Formula; Symmetry; System; Method; Theoretical minimum direct band gap [eV]
monoclinic AlGaPSb; Cm, No. 8; (010)-oriented surface, 10.2 Å film; r²SCAN+rVV10; 1.329
rhombohedral In2O5Zn2; R3m, No. 160; -; HSE06; 2.469
monoclinic Ba2GeO2Te2; P2_1/m, No. 11; (010)-oriented surface, 12.8 Å film; HSE06; 2.146
orthorhombic ordered Rb0.5Li0.5Br; Immm, No. 71; (100)-oriented surface, 10.7 Å film; HISS; 5.524